Simulation summary

With DFT (PBEsol), we obtain for the (1 1 0) PdPtTe$_4$ surface (space group #12) (t$_{film}$ = 7.9 Å) a surface energy of 0.8 J/m2. Calculations on Br on the S site (next to 2 Sn and 1 Zr) in a sheet of SnZrS$_2$Te$_2$ (on 1 of 12 sublattice sites) with r2SCAN meta-GGA (remark: doubtful) yield a work function of 5.5 eV. With optPBE-vdW, we obtain for Mn$_{12}$Th (space group #139) a density of states within about 0.4 eV of the Fermi level of 1.444 states/eV per atom, a spin polarisation near the Fermi level of -4.64 % and a largest spin moment on one atom of 1.058 μB. Calculations on Co$_2$Fe$_7$Mn$_5$Ge$_2$ (space group #6) with HISS yield a density of states within about 0.4 eV of the Fermi level of 0.207 states/eV per atom, a spin polarisation near the Fermi level of 1.26 % and a largest spin moment on one atom of 3.988 μB. Calculations on a neutral H interstitial defect in WTi (space group #146) (in the tungsten-rich limit, using a cell of 32 atoms) with r2SCAN+D3(BJ)-ATM (remark: doubtful: it includes the strain energy of another functional's geometry) yield a formation energy of -0.7 eV. With HISS, we obtain for the (0 0 1) Al$_4$Cu$_2$Ti$_3$ surface (space group #12) (t$_{film}$ = 13.5 Å) a density of states within about 0.2 eV of the Fermi level of 0.325 states/eV per atom. Calculations on Co on the Rh site in Rh$_3$Ir (space group #221) (on 1 of 24 sublattice sites) with PET-OMat-S (machine-learned potential) yield a substitution energy of 0.3 eV. Calculations on the (11$\bar{2}$0) ordered In$_{0.4}$Al$_{0.6}$P surface (space group #160) (t$_{film}$ = 4.0 Å) with PBEsol+D3(BJ) yield a theoretical smallest direct gap of 2.183 eV. With optB88-vdW, we obtain for Cu$_3$Mg$_5$Au$_6$ (space group #38) (remark: doubtful: it includes the strain energy of another functional's geometry) an energy of mixing from Au3Mg4 and Au3Cu4 in the I4/mmm structure of -14.67 meV/atom. With HSE06 hybrid DFT, we obtain for the (0 0 1) In$_2$CuLa surface (space group #63) (t$_{film}$ = 10.9 Å) a work function of 4.1 eV. Calculations on a (100)-cut slab of Cu$_4$Mg$_2$Ca (≈8-Å-thick layer, indices in the ordered crystal's lattice basis) with optB88-vdW yield a theoretical band gap of 0.0 eV. With HSE12s, we obtain for the (0 0 1) Ta$_2$CuO$_6$ surface (space group #2) (t$_{film}$ = 11.9 Å) (remark: not the ground state) an electron affinity of 1.9 eV.